When Co6PtPd [P4/mmm] (+2.4% axial strain in the [110] direction) is calculated with PBEsol+SOC, the density of states within about 0.2 eV of the Fermi energy is 1.159 states/eV per atom, the largest on-site spin moment is 1.780 μ_B and the largest orbital moment magnitude on any atom is 0.085 μ_B.
We ran PBEsol on AuAg [P21/m] (constrained to the AuIn lattice) and found that its density of states within about 0.2 eV of the Fermi energy is 0.303 states/eV per atom.
We ran PBEsol on TaFeCo4 [F-43m] and found that its density of states within about 0.2 eV of the Fermi energy is 1.309 states/eV per atom, its spin polarization near the Fermi level is -58.12 % and its largest on-site spin moment is 2.599 μ_B.
When AgCu2Al4 [R-3m] (constrained to the AgCu2Sn4 lattice) is calculated with HSE06, the density of states within about 0.2 eV of the Fermi energy is 0.328 states/eV per atom.